HSE predicts that trigonal Hf6CN2 [P-31m] has a DOS within ~0.2 eV of EF of 0.622 states/eV per atom.